Simulation summary

Pb₃GeSe₄ (space group No. 139) / rev-vdW-DF2 (remark: doubtful: the cell and its end members may not have kept one structure) / excess enthalpy over a mechanical mixture of I4/mmm PbSe and I4/mmm GeSe: 36.70 meV atom⁻¹
PbGe₃Se₄ (space group No. 139) / DFT (r2SCAN) (remark: doubtful: it includes the strain energy of another functional's geometry) / excess enthalpy over a mechanical mixture of I4/mmm PbSe and I4/mmm GeSe: 53.98 meV atom⁻¹